DFT results

Calculations on a bilayer of MoSiGeN4 (N-Si-N-Mo-N-Ge-N from the bottom) on MoSiGeN4 (N-Ge-N-Mo-N-Si-N from the bottom) in AbBcBbA BcCaCcB stacking (site letters run upward through the stack, cations lowercase and anions uppercase) with LDA (remark: not checked against measurements) yield a d_int (distance between the layers' facing atomic planes) of 2.977 Å, a Δφ (electrostatic potential in vacuum, above minus below) of 170.2 mV, an interlayer shear mode of rigid layers of 16.4 1/cm, a layer-breathing mode (LBM) frequency for rigid layers of 26.2 1/cm and a difference in mean electrostatic potential at the atomic sites (upper layer minus lower) of 166.1 mV.